Computed values

1. AsFeOSi (P4mm, No. 99): CHGNet 0.3.0 (machine-learned potential) (remark: not the ground state; doubtful: it relaxed to a cell whose proportions differ from the given one's by over 8%) cell volume per atom 18.9 A^3/atom